{"formula": "La-Y-Mg compound La2YMg", "sg": "Pmmm", "xc": "DFT-PBEsol", "density of states within about 0.2 eV of the Fermi level [states/eV per atom]": 1.221, "mean Fermi velocity [10⁵ m/s]": 2.491, "shear modulus (Hill average) [GPa]": 18.08, "Young's modulus (Hill average) [GPa]": 45.92, "Drude plasma energy (mean over directions) [eV]": 3.228, "resistivity times mean free path, ρλ (mean over directions) [10⁻¹⁶ Ω m²]": 17.90}
{"formula": "famatinite InGa3As4", "case": "at 3 gigapascals", "xc": "DFT-HSE06", "remark": "without LO-TO splitting", "top optical phonon [cm⁻¹]": 284}